{"formula": "Ni5Al3", "sg": "Pbam", "case": "(100) surface, 4.9 Å film", "xc": "HSE06", "remark": "doubtful: it includes the strain energy of another functional's geometry", "E_surf [J m⁻²]": 2.3}
{"formula": "VLi3OF5", "sg": "#1", "case": "neutral vacancy on the F sublattice (v_F) (site 3 of 5), 30 atoms per supercell", "xc": "MS-B86bl", "net μ_spin per cell [Bohr magnetons]": 3.999, "maximum local spin moment [Bohr magnetons]": 1.582}
{"formula": "PbSnRh6", "sg": "#65", "xc": "r2SCAN", "DOS within ~0.4 eV of EF [states/eV per atom]": 1.067, "arithmetic mean of the Voigt and Reuss shear moduli [GPa]": 76.88, "polycrystalline Young's modulus (Hill) [GPa]": 205.8, "formation energy referenced to the I4/mmm phases of Rh3Sn and Rh3Pb [meV/atom]": 1.752, "Poisson's ratio from the Hill-averaged bulk and shear moduli": 0.339, "polycrystalline longitudinal sound velocity [km/s]": 4.984}
{"formula": "ZrHfSbAs", "sg": "#164", "xc": "PET-MAD-S 1.6 (machine-learned potential)", "ΔEf [eV/atom]": -1.0}